MgAg2Cu in I-4m2, (100) surface, 5.9 Å film
functional: HSE06
electron work function: 4.0 eV